When Li2GaAlGe2 [R3m] (+3.6% shear strain between [11-20] and [0001]) is calculated with GGA-PBE, the elastic strain energy is 3.123 meV atom⁻¹ and the shearing stress is 1.504 GPa. We ran GGA-PBE on PbSnSTe [R3m, no. 160] and found that its ΔH<sub>f</sub> is -0.40 eV/atom. We ran DFT-LDA on TiO<sub>2</sub> (titania) [P4<sub>2</sub>/nmc, no. 137] and found that its lowest optical-branch frequency at the BZ center (negative for an imaginary mode) is -118.0 cm^-1, its mean clamped-ion dielectric constant is 8.228, its static refractive index n(0) averaged over directions is 2.869 and its refractive index difference n<sub>e</sub> − n<sub>o</sub> is -0.438. Experimentally, TiO2 (phase not stated) has a refractive index of 2.71. Experimentally, TiO2 (rutile, P42/mnm) has an electronic permittivity of 7.37 (weighted mean over directions) and a size of the birefringence of 0.287 (at 589 nm). When fcc nickel is calculated with DFT-LDA, the bulk modulus is 260 GPa. Experiment gives it a bulk modulus of 180 GPa (fcc). When Ga<sub>6</sub>AsN<sub>5</sub> [P31m, no. 157] (+2.4% (0001) biaxial strain) is calculated with HSE06@PBE, the calculated minimum direct energy gap is 1.853 eV. When HfZrTi2S8 [Pm] is calculated with MACE-MPA-0+D3(BJ) (machine-learned potential), the ΔH<sub>f</sub> is -1.47 eV/atom. We ran PET-OMat-S (machine-learned potential) on La<sub>2</sub>ScTiO<sub>6</sub> [Pm, no. 6] (remark: without LO-TO splitting) and found that its highest optical phonon frequency at Γ is 601 cm^-1. When CrVS<sub>4</sub> [P-6m2, no. 187] (-1.5% (0001) biaxial strain) is calculated with PBE+D3(BJ), the cell parameter a is 3.027 Å, the length of lattice vector c is 11.76 Å, the ρ is 4.113 g cm⁻³, the mean nearest-neighbour (NN) spacing is 2.298 Å, the minimum first-shell distance around V is 2.316 Å and the maximum first-shell V–neighbour separation r<sub>max</sub> is 2.316 Å. We ran HSE on an isolated sheet of HfSnS<sub>2</sub>Se<sub>2</sub> (uniaxial strain ε<sub>yy</sub> = +2%, y in-plane and ⊥ shortest lattice vector) and found that its calculated bandgap energy is 0.48 eV. When GaBP<sub>2</sub> [P3m1, no. 156] (+1.6% (0001) biaxial strain) is calculated with PBE+D3(BJ) (remark: without LO-TO splitting), the highest optical phonon frequency at Γ is 707 cm^-1. We ran GFN1-xTB (tight binding) on In3GaN4 [C2/m] (+1.6% biaxial strain in the (001) plane) and found that its mean atomic volume is 13.7 Å^3/atom. We ran GGA-PBE on Na2S [P63/mmc] and found that its calculated bandgap energy is 1.69 eV. We ran LDA (VWN) on ZrNbCN [P4/mmm, no. 123] and found that its DOS within ~0.2 eV of E<sub>F</sub> is 0.358 states/eV per atom and its average band velocity magnitude at E<sub>F</sub> is 7.871 10⁵ m/s. When CuBiSCl<sub>2</sub> [Cmcm, no. 63] (under uniaxial strain of -2% in the [100] direction) is calculated with PBE+D3(BJ), the maximum first-shell Bi–neighbour separation r<sub>max</sub> is 3.119 Å and the average transverse strain is 0.792 %. We ran DFT-LDA on Mn<sub>5</sub>NiSnGe [Amm2, no. 38] (under uniaxial strain of -1.5% in the [001] direction) and found that its DOS within ~0.2 eV of E<sub>F</sub> is 0.945 states/eV per atom, its spin polarization near the Fermi level is 21.19 % and its largest on-site spin moment is 1.803 μ_B. We ran GGA-PBEsol on Cs<sub>2</sub>SnPbI<sub>6</sub> [P4/m, no. 83] and found that its mean atomic volume is 46.3 Å^3/atom. When HFeSe2 [Pnnm] (+2.4% biaxial strain in the (001) plane, other dimensions held) is calculated with PW91, the total magnetic moment per atom is 0.29 μB per atom. When Au<sub>2</sub>PbPAs [Amm2, no. 38] is calculated with GGA-PBE, the mean atomic volume is 23.4 Å^3/atom. We ran PBE+D3(BJ) on rock salt zinc sulphide [Fm-3m, no. 225] (remark: doubtful: it includes the strain energy of another functional's geometry) and found that its energy relative to the P63mc phase is 242.6 meV atom⁻¹. We ran MACE-MPA-0 (machine-learned potential) on ZrOS (zirconium oxysulfide) [P2<sub>1</sub>3, no. 198] and found that its aggregate compressional wave velocity V<sub>P</sub> is 6.519 km/s, its shear sound speed (polycrystalline) is 3.243 km/s and its Debye temperature from elastic wave velocities is 433.1 K. We ran DFT-LDA on Cs<sub>3</sub>AgO [P6<sub>3</sub>/mmc, no. 194] and found that its C33 is 34.84 GPa, its C44 is 1.87 GPa, its ν (Hill average) is 0.326, its aggregate compressional wave velocity V<sub>P</sub> is 2.038 km/s, its shear sound speed (polycrystalline) is 1.037 km/s and its Debye temperature from elastic wave velocities is 105.5 K. We ran DFT-LDA on an isolated sheet of WSeTe (uniaxial Δa/a<sub>0</sub> = +0.75%, with a the shortest lattice vector) and found that its elastic strain energy is 0.601 meV atom⁻¹ and its uniaxial stress (tension positive) is 0.840 N/m. When a sheet of Pt3Se4Te2 (-1% biaxial strain in its plane) is calculated with GGA-PBEsol, the mean nearest-neighbour (NN) spacing is 2.556 Å, the thickness between the outermost atoms is 12.77 Å, the minimum first-shell distance around Te is 2.603 Å and the maximum first-shell Te–neighbour separation r<sub>max</sub> is 2.624 Å. We ran PBE+D3(BJ) on MoWS2Te2 [P-6m2] (+1.5% biaxial strain in the (0001) plane, other dimensions held) and found that its mean nearest-neighbour (NN) spacing is 2.577 Å, its minimum first-shell distance around Te is 2.696 Å and its maximum first-shell Te–neighbour separation r<sub>max</sub> is 2.696 Å.